Computed values

r²SCAN+D3(BJ) run on NaGe2 (space group P-3m1) finished: E_form = -0.07 eV per atom